crystal  space group  case  method  remark  result
c-elemental silicon  -  Cu_Si center  r2SCAN with HSE06 band edges  further charges may be stable  number of unpaired electrons in the 0 charge state 1; number of unpaired electrons in the -1 charge state 0.00; number of unpaired electrons in the -2 charge state 1
orthorhombic lanthanum orthotantalate  Pbca  -  r²SCAN  -  calculated band gap Eg 3.24 eV
monoclinic hafnium dioxide  -  La_Hf-Sn_Hf pair  PBE0  -  charge-state transition level (0/−) referenced to the VBM 1.35 eV; charge-state transition level (−/3−) referenced to the VBM 5.11 eV
orthorhombic InSm3S6  Pnnm  (0 1 0)-oriented surface, terminated by half a plane of In over S, from the bulk band edges  r²SCAN  4f levels left out  VBM depth below vacuum 6.44 eV
Ga0.25Co0.75Pt3  Pm-3m  random-alloy phase  r²SCAN  -  formation energy from the elements -0.20 eV atom⁻¹
cubic Al2Ta3C  P4_132  Bi at infinite dilution  r²SCAN  it replaces Al; with a chemical potential of -0.42 eV for the replaced atom  solution enthalpy referenced to the pure solute element 2.87 eV
trigonal Hg7K2  P-3m1  (10-11)-oriented surface, terminated by Hg over 2 Hg, Hg and 2 K and, on the other side, terminated by 2 Hg over Hg and 2 K  r²SCAN  -  mean surface energy γ 0.29 J/m2; mean direction-averaged surface stress (tensile positive) 0.2 N/m
rhombohedral Al7Ag2Ca3  R-3m  (0001)-oriented surface, terminated by Al over Ca and, on the other side, terminated by Ca over 3 Al  r²SCAN  -  mean surface energy γ 1.07 J/m2; mean direction-averaged surface stress (tensile positive) 1.4 N/m